Within r2SCAN, CrIr$_3$ (P6$_3$/mmc, No. 194) is found to have a rigidity modulus of 176 GPa and an E-modulus of 444 GPa.
a (11$\bar{2}$0)-oriented B$_6$Ba$_6$O$_{18}$SrZr surface (R$\bar{3}$, No. 148) was studied in r2SCAN, where its semilocal electron affinity χ = E$_{vac}$ − E$_C$ equals -0.80 eV and its IE (semilocal DFT) equals 3.89 eV.
Within r²SCAN+rVV10, Bi2Se2S (Pnma) is found to have a heat of formation of -0.44 eV/atom.
Within the study of adsorption in HSE06+D4 (starting from r²SCAN's structures), the (010) surface of Cu2HgGeTeSe3 (Cm) (remark: at this coverage) is found to have a HSE06-D4 E$_{ad}$ of H of 0.77 eV.